{"compound": "LiCuIn2Se4", "space_group": "I-42m", "system": "neutral In vacancy, 32-atom cell", "method": "MS-B86bl", "total spin magnetic moment of the cell [μ_B]": 2.904, "max. atomic spin moment m_s [μ_B]": 0.238}
{"compound": "lanthanum palladium arsenide La₂PdAs", "space_group": "No. 63", "system": "neutral Pd vacancy, 32-atom cell, from the pure elements", "method": "PET-OMat-S (machine-learned potential)", "formation enthalpy [eV]": 1.81}
{"compound": "sodium platinum selenide Na₂PtSe₂", "space_group": "No. 36", "method": "MACE-MPA-0 (machine-learned potential)", "enthalpy of formation [eV atom⁻¹]": -0.84}
{"compound": "ordered Cs₀.₄Na₀.₂Li₀.₄Br", "space_group": "No. 12", "method": "DFT (r2SCAN)", "calculated bandgap [eV]": 5.16}
{"compound": "NaTl3Br4", "space_group": "Cmmm", "system": "Te substituting for Br (next to 2 Na and 4 Tl), 25% Te", "method": "r²SCAN+rVV10", "remark": "doubtful", "total spin magnetic moment of the cell [μ_B]": 0.334, "max. atomic spin moment m_s [μ_B]": 0.127}
{"compound": "YAu2Al4Si", "space_group": "P4/nmm", "method": "DFT (r2SCAN)", "electronic density of states near the Fermi level (within about 0.4 eV) [states/eV per atom]": 0.202}
{"compound": "Fe-Pt compound Fe₅Pt", "space_group": "No. 166", "system": "(112̄0) facet, 5.8 Å film", "method": "hybrid DFT (HSE06)", "remark": "not the ground state; doubtful: it includes the strain energy of another functional's geometry", "surface energy [J/m2]": 1.01}
{"compound": "TaP", "space_group": "I41md", "system": "Hf substituting for Ta, 1 in 18", "method": "r²SCAN+SOC", "calculated HOMO-LUMO gap [eV]": 0.000}
{"compound": "ruthenium iridium silicide RuIr₂Si₂", "space_group": "No. 164", "method": "MACE-MPA-0 (machine-learned potential)", "remark": "without LO-TO splitting", "ω_max(Γ) [cm-1]": 345}
{"compound": "(0 1 0) Al₂GaRhSc₃Sn₂ surface", "space_group": "No. 38", "system": "17.9 Å film", "method": "SG4", "calculated bandgap [eV]": 0.00}
{"compound": "Fe-Rh-Ga compound FeRh₅Ga₄", "space_group": "No. 123", "system": "(1 1 0) facet, 4.2 Å film", "method": "DFT (r2SCAN)", "electronic density of states near the Fermi level (within about 0.2 eV) [states/eV per atom]": 0.570, "max. atomic spin moment m_s [μ_B]": 3.461}
{"compound": "ordered Nb₂CSi₀.₅Ge₀.₅", "space_group": "No. 187", "method": "DFT (PBEsol)", "remark": "without LO-TO splitting", "ω_max(Γ) [cm-1]": 626}